First-principles data

compound & symmetry & case & method & result \\
\hline
Al$_{4}$W & Cm & (11-1) facet, slab: large & BEEF-vdW, on RPBE's structures & adsorption energy ΔE_O calculated with the BEEF-vdW functional -2.136 eV \\
AcMg$_{2}$Si$_{2}$ & P4/mmm & - & r2SCAN & average volume per atom 23.0 Å³/atom \\